At the HSE06-D3(BJ)//r²SCAN+rVV10 level, an inhibitor layer of octylphosphonic acid (bound by OctPO3H2 + OH* → PC8H18O3* + H2O) on amorphous SiO2 with 4.1 OH per 100 Å² of surface (surface cell area 1.45 nm²) (remark: r2SCAN+rVV10 missed its lab check on layers' densities and losses; one patch of a glass that a learned potential made; the slab has a lower form) shows a saturation coverage θ_sat (filled until no sites remain or further molecules gain over 0.6 eV less than the first) of 2.8 molecules per nm².

At the rev-vdW-DF2//r²SCAN+rVV10 level, an inhibitor layer of 1,3-dimethylimidazol-2-ylidene (bound by IMe + H* → C5H9N2*) on amorphous HfO2 with 6.7 OH per 100 Å² of surface (surface cell area 1.19 nm²) (remark: r2SCAN+rVV10 missed its lab check on layers' densities and losses; one more molecule would fit; one patch of a glass that a learned potential made) shows a saturation coverage θ_sat (filled until no sites remain or further molecules gain over 0.5 eV less than the first) of 0.8 molecules per nm².

At the rev-vdW-DF2//r²SCAN+rVV10 level, an inhibitor layer of diethyl sulfide (bound by Et2S → C2H5S* + C2H5*) on bare W(110) slab (surface cell area 1.48 nm²) (remark: r2SCAN+rVV10 missed its lab check on layers' densities and losses) shows a saturation coverage θ_sat (filled until no sites remain or further molecules gain over 2.0 eV less than the first) of 2.7 molecules per nm².

According to rev-vdW-DF2//r²SCAN+rVV10, an inhibitor layer of ethanol (bound by EtOH → C2H5O* + ½ H2) on bare Ru(0001) (1.57 nm² cell) (remark: r2SCAN+rVV10 missed its lab check on layers' densities and losses) has a saturation coverage θ_sat (filled until no sites remain or further molecules gain over 0.7 eV less than the first) of 5.7 molecules per nm².

According to optB88-vdW//r²SCAN+rVV10, an inhibitor layer of CF3C2H4SH (bound by CF3C2H4SH + OH* → C3H4SF3* + H2O) on amorphous Al2O3 with 7.2 OH per nm² (1.11 nm² cell) (remark: r2SCAN+rVV10 missed its lab check on layers' densities and losses; one patch of a glass that a learned potential made; the full layer is unfavourable at 200 °C and 100 Pa; the slab has a lower form) has a saturation coverage θ_sat (filled until no sites remain or further molecules gain over 0.5 eV less than the first) of 3.6 molecules per nm².

According to RPBE//r²SCAN+rVV10, an inhibitor layer of CF3C2H4SH (bound by CF3C2H4SH → C3H4SF3* + ½ H2) on bare Mo(110) slab (surface cell area 1.54 nm²) (remark: r2SCAN+rVV10 missed its lab check on layers' densities and losses; its electronic state is in doubt) has a saturation coverage θ_sat (filled until no sites remain or further molecules gain over 1.8 eV less than the first) of 4.6 molecules per nm².

According to optB88-vdW//r²SCAN+rVV10, an inhibitor layer of pyridine (bound by pyridine → C5H4N* + ½ H2) on bare Cu(111) slab (surface cell area 1.48 nm²) (remark: r2SCAN+rVV10 missed its lab check on layers' densities and losses; the full layer is unfavourable at 200 °C and 100 Pa) has a saturation coverage θ_sat (filled until no sites remain or further molecules gain over 0.5 eV less than the first) of 4.7 molecules per nm².

At the RPBE//r²SCAN+rVV10 level, an inhibitor layer of methanethiol (bound by MeSH → CH3S* + ½ H2) on bare TiN(100) (1.78 nm² cell) (remark: r2SCAN+rVV10 missed its lab check on layers' densities and losses; its electronic state is in doubt) shows a saturation coverage θ_sat (filled until no sites remain or further molecules gain over 0.9 eV less than the first) of 5.6 molecules per nm².